compound	system	method	remark	result
a-InGaZnO₄	Ga atom (bonded to 5 O at 1.91 to 2.01 Å), melt-quench model no. 6, without defects	r2SCAN with semicore states	such values missed their lab check; a learned potential made the glass	⁷¹Ga quadrupolar coupling constant C_Q 24.4 MHz
amorphous mixed oxide of indium, gallium and zinc in the atomic proportions 1:3:2	Ga atom (bonded to 4 O; 1.99 Å from the defect) at an O vacancy holding one H (charge +1; as H on metal; the missing O was bonded to 3 Ga; nearest metals Ga at 1.7 Å, Ga at 1.9 Å, Ga at 2.0 Å, Zn at 3.5 Å and Zn at 3.5 Å)	r²SCAN	such values missed their lab check; a learned potential made the glass	⁷¹Ga quadrupolar coupling constant C_Q 28.2 MHz; EFG tensor asymmetry 0.54
amorphous mixed oxide of indium, gallium and zinc in the atomic proportions 1:3:6	Ga atom (bonded to 4 O; 3.05 Å from the defect) at interstitial H (charge -1; as H on metal; nearest metals Zn at 1.7 Å, Zn at 1.7 Å, Ga at 2.6 Å, Zn at 2.7 Å and Ga at 3.0 Å)	HSE06 on r2SCAN geometries	such values missed their lab check; a learned potential made the glass; usually not the lowest form at this charge	⁷¹Ga quadrupolar coupling constant C_Q -23.6 MHz
amorphous mixed oxide of indium, gallium and zinc in the atomic proportions 1:1:2	Ga atom (bonded to 5 O; 2.94 Å from the defect) at interstitial H (charge -1; as a hydroxyl; nearest metals Zn at 2.3 Å, Zn at 2.4 Å, In at 2.5 Å, Ga at 2.6 Å and Ga at 2.8 Å)	LAK on r2SCAN geometries	such values missed their lab check; a learned potential made the glass; it may ionize in a larger cell; metals trap two of the electrons, and in HSE06 such forms are almost never as stable as charge +1	⁷¹Ga quadrupolar coupling constant C_Q -28.6 MHz
amorphous mixed oxide of indium, gallium and zinc in the atomic proportions 2:3:1	Ga atom (bonded to 4 O at 1.81 to 1.90 Å) (the lower in coupling of 2 such), melt-quench model no. 2, without defects	r2SCAN with semicore states	such values missed their lab check; a learned potential made the glass	⁷¹Ga quadrupolar coupling constant C_Q 16.8 MHz
a-Ga₂O₃	Ga atom (bonded to 4 O; to 5 O without the defect; 3.27 Å from the defect) at an O vacancy (charge +2; the missing O was bonded to 2 Ga; nearest metals Ga at 2.4 Å, Ga at 2.7 Å, Ga at 3.0 Å, Ga at 3.3 Å and Ga at 3.5 Å)	LAK on r2SCAN geometries	such values missed their lab check; a learned potential made the glass; the sign means little, as η is near 1	⁷¹Ga quadrupolar coupling constant C_Q -21.1 MHz
amorphous gallium-zinc oxide (5:1 Ga:Zn)	Ga atom (bonded to 5 O and 1 H; to 4 O without the defect; 1.81 Å from the defect) at interstitial H (charge -1; as H on metal; nearest metals Ga at 1.5 Å, Ga at 1.8 Å, Ga at 3.0 Å, Ga at 3.1 Å and Ga at 3.2 Å)	r²SCAN	such values missed their lab check; a learned potential made the glass; usually not the lowest form at this charge	⁷¹Ga quadrupolar coupling constant C_Q -10.7 MHz; EFG tensor asymmetry 0.80
amorphous mixed oxide of indium, gallium and zinc in the atomic proportions 2:2:1	Ga atom (bonded to 4 O; 2.68 Å from the defect) at interstitial H (charge -1; as H on metal; nearest metals In at 1.8 Å, In at 1.9 Å, Ga at 2.7 Å, Ga at 3.2 Å and In at 3.4 Å)	LAK on r2SCAN geometries	such values missed their lab check; a learned potential made the glass; usually not the lowest form at this charge; the sign means little, as η is near 1	⁷¹Ga quadrupolar coupling constant C_Q 12.5 MHz
amorphous gallium-zinc oxide (2:1 Ga:Zn)	Ga atom (bonded to 4 O; 3.35 Å from the defect) at an O vacancy (charge 0; the missing O was bonded to 3 Ga; nearest metals Ga at 1.4 Å, Ga at 1.6 Å, Ga at 2.3 Å, Ga at 3.4 Å and Zn at 3.4 Å)	r²SCAN	such values missed their lab check; a learned potential made the glass	⁷¹Ga quadrupolar coupling constant C_Q 18.0 MHz; EFG tensor asymmetry 0.89
amorphous gallium-zinc oxide (1:2 Ga:Zn)	Ga atom (bonded to 4 O; 3.67 Å from the defect) (the higher in coupling of 2 such) at an O vacancy holding one H (charge -1; as H on metal; the missing O was bonded to 2 Ga and 2 Zn; nearest metals Ga at 1.8 Å, Zn at 2.6 Å, Zn at 2.8 Å, Zn at 3.3 Å and Zn at 3.4 Å)	r²SCAN	such values missed their lab check; a learned potential made the glass; metals trap two of the electrons, and in HSE06 such forms are almost never as stable as charge +1; includes a lasting rearrangement of the glass	⁷¹Ga quadrupolar coupling constant C_Q 21.5 MHz; EFG tensor asymmetry 0.82
amorphous In-Ga oxide (In:Ga = 1:1)	Ga atom (bonded to 4 O; to 5 O without the defect; 3.52 Å from the defect) at an O vacancy holding one H (charge -1; as H on metal; the missing O was bonded to 2 In and 1 Ga; nearest metals Ga at 1.7 Å, In at 2.3 Å, In at 2.4 Å, Ga at 3.1 Å and In at 3.2 Å)	HSE06 on r2SCAN geometries	such values missed their lab check; a learned potential made the glass; metals trap two of the electrons, and in HSE06 such forms are almost never as stable as charge +1	⁷¹Ga quadrupolar coupling constant C_Q -19.7 MHz
amorphous In-Ga oxide (In:Ga = 1:2)	Ga atom (bonded to 5 O at 1.82 to 2.29 Å), defect-free, quenched sample 1	HSE06 on r2SCAN geometries	such values missed their lab check; a learned potential made the glass	⁷¹Ga quadrupolar coupling constant C_Q 14.8 MHz
amorphous mixed oxide of indium, gallium and zinc in the atomic proportions 1:2:1	Ga atom (bonded to 5 O at 1.85 to 2.09 Å) (the higher in coupling of 2 such), melt-quench model no. 2, without defects	LAK on r2SCAN geometries	such values missed their lab check; a learned potential made the glass	⁷¹Ga quadrupolar coupling constant C_Q 12.8 MHz
amorphous In-Ga-Zn oxide (In:Ga:Zn = 3:1:1)	Ga atom (with a share of the trapped electrons; neighbours O at 1.86, 1.93 and 1.95 Å; nearest metal In at 2.69 Å; 2.95 Å from the defect) at interstitial H (charge -1; as a hydroxyl; nearest metals In at 2.4 Å, In at 2.5 Å, In at 2.9 Å, Ga at 2.9 Å and Ga at 3.3 Å)	HSE06 on r2SCAN geometries	such values missed their lab check; a learned potential made the glass; metals trap two of the electrons, and in HSE06 such forms are almost never as stable as charge +1	⁷¹Ga quadrupolar coupling constant C_Q -12.9 MHz; EFG tensor asymmetry 0.30
amorphous mixed oxide of indium, gallium and zinc in the atomic proportions 3:1:2	Ga atom (neighbours O at 1.83, 1.86 and 1.93 Å; H at 1.58 Å; nearest metal Zn at 2.98 Å; 1.58 Å from the defect) at interstitial H (charge -1; as H on metal; nearest metals Ga at 1.6 Å, In at 2.2 Å, Zn at 3.2 Å, Zn at 3.3 Å and Zn at 3.3 Å)	LAK on r2SCAN geometries	such values missed their lab check; a learned potential made the glass; usually not the lowest form at this charge	⁷¹Ga quadrupolar coupling constant C_Q -21.0 MHz; EFG tensor asymmetry 0.82
amorphous gallium-zinc oxide (1:1 Ga:Zn)	Ga atom (bonded to 4 O; 3.92 Å from the defect) at an O vacancy holding one H (charge -1; as H on metal; the missing O was bonded to 2 Ga and 2 Zn; nearest metals Zn at 1.9 Å, Ga at 2.1 Å, Ga at 2.1 Å, Zn at 2.2 Å and Zn at 3.2 Å)	LAK on r2SCAN geometries	such values missed their lab check; a learned potential made the glass; metals trap two of the electrons, and in HSE06 such forms are almost never as stable as charge +1	⁷¹Ga quadrupolar coupling constant C_Q 14.8 MHz